Simulation summary

According to r2SCAN+rVV10, Cu2HgSnSe2S2 (C2) has a theoretical density of 6.14 g/cm^3, a decomposition energy ΔE$_{d}$ (compound minus competing phases) of 25 meV atom⁻¹, a cohesive energy of 3.36 eV/atom and a density of states at the Fermi level of 0.00 per eV per atom.
At the r2SCAN+U level, the indium vanadium tungsten oxide In$_{7}$V$_{8}$WO$_{28}$ (C2) shows a theoretical density of 5.22 g/cm^3 and a decomposition energy ΔE$_{d}$ (compound minus competing phases) of 72 meV atom⁻¹.
At the r2SCAN+rVV10 level, Nb2PdSe6 (C2/m) shows a theoretical density of 6.36 g/cm^3, a decomposition energy ΔE$_{d}$ (compound minus competing phases) of -4 meV atom⁻¹, a cohesive energy of 4.61 eV/atom and a density of states at the Fermi level of 0.17 per eV per atom.
At the DFT-r2SCAN level, NaVO2 (R-3m) shows a theoretical density of 4.26 g/cm^3 and a decomposition energy ΔE$_{d}$ (compound minus competing phases) of -45 meV atom⁻¹.
At the r2SCAN+rVV10 level, the mercury indium telluride HgIn$_{4}$Te$_{3}$ (P2$_{1}$/m) shows a theoretical density of 7.55 g/cm^3, a decomposition energy ΔE$_{d}$ (compound minus competing phases) of 39 meV atom⁻¹, a cohesive energy of 2.65 eV/atom and a density of states at the Fermi level of 0.37 per eV per atom.
According to DFT-r2SCAN, the calcium yttrium titanium oxide CaY$_{3}$Ti$_{4}$O$_{12}$ (Pm) has a theoretical density of 5.02 g/cm^3, a decomposition energy ΔE$_{d}$ (compound minus competing phases) of 12 meV atom⁻¹, a cohesive energy of 6.88 eV/atom and a density of states at the Fermi level of 0.13 per eV per atom.
At the r2SCAN+rVV10 level, the mercury cadmium telluride HgCd$_{2}$Te$_{3}$ (Cc) shows a theoretical density of 6.45 g/cm^3, a decomposition energy ΔE$_{d}$ (compound minus competing phases) of 4 meV atom⁻¹ and a cohesive energy of 2.20 eV/atom.
According to DFT-r2SCAN, the lanthanum ruthenium germanide LaRuGe (P4/nmm) has a theoretical density of 7.79 g/cm^3, a decomposition energy ΔE$_{d}$ (compound minus competing phases) of -23 meV atom⁻¹, a cohesive energy of 5.45 eV/atom and a density of states at the Fermi level of 0.81 per eV per atom.
According to DFT-r2SCAN, the potassium bismuth niobium oxide KBi$_{5}$Nb$_{4}$O$_{18}$ (Cm) has a theoretical density of 7.42 g/cm^3, a decomposition energy ΔE$_{d}$ (compound minus competing phases) of 3 meV atom⁻¹ and a cohesive energy of 5.39 eV/atom.
According to r2SCAN+D4, SbTe (P$\bar{3}$m1) has a theoretical density of 6.34 g/cm^3, a decomposition energy ΔE$_{d}$ (compound minus competing phases) of 3 meV atom⁻¹ and a density of states at the Fermi level of 0.02 per eV per atom.
At the DFT-r2SCAN level, the hafnium gallium oxide Hf$_{2}$GaO (P6$_{3}$/mmc) shows a theoretical density of 12.09 g/cm^3, a cohesive energy of 6.01 eV/atom and a density of states at the Fermi level of 0.538 per eV per atom.
At the DFT-PBEsol level, Ni$_{2}$La$_{3}$Si$_{2}$N$_{3}$ (I4/mmm) shows a theoretical density of 6.75 g/cm^3, a decomposition energy ΔE$_{d}$ (compound minus competing phases) of -5 meV atom⁻¹ and a density of states at the Fermi level of 0.41 per eV per atom.